LuTaO4 in P-4m2 was studied in LDA (remark: doubtful), where its electron band mass equals 0.63 m₀.

Hf₂ZrGeO₈ in R3m, no. 160 was studied in r²SCAN+D3(BJ), where its V/N equals 10.3 Å3/atom.

A 2D slab of TiPt₂S₂Se₄ (uniaxial strain ε_xx = -2%, x ∥ shortest lattice vector) was studied in GGA-PBEsol, where its electron band mass equals 0.77 m₀.

In₂AlP₂Sb in I4̄m2, no. 119 (+1.5% equibiaxial strain in (001)) was studied in GGA-PBE, where its lowest optical-branch frequency at the BZ center (negative for an imaginary mode) equals 43.35 cm-1.